Computed values

With r2SCAN meta-GGA, we obtain for the recoil ejection of N from the surface of rearranged form of bare β-Si3N4(0001) (kick along the outward normal to the N atom, which has 3 N-Si bonds to the surface and lies 0.46 Å below the highest atom, 1.50 nm² cell at 0 K) a mean length of its N-Si bonds to the surface (before the kick) of 1.80 Å, a Bader charge on the kicked N atom before the kick of -2.21 e and a mean partial charge from Bader analysis on the silicon attached to it before momentum transfer of 3.00 e.